Computed values

Zr2V2GeSi in P4mm, neutral V interstitial, 24-atom cell by r2SCAN+rVV10 => mean density of states in a window of roughly ±0.4 eV centred on EF 0.514 states/eV per atom